First-principles data

Crystal & Symmetry & Theory & Calculated band gap [eV] \\
\hline
GaBNAs & Pmc2$_{1}$, orthorhombic & HSE06 & 0.6 \\